W<sub>9</sub>VNb<sub>2</sub> (Immm, No. 71) / BLYP (remark: doubtful: it includes the strain energy of another functional's geometry) / energy of mixing from VW3 and NbW3 in the Fm-3m structure: 7.903 meV/atom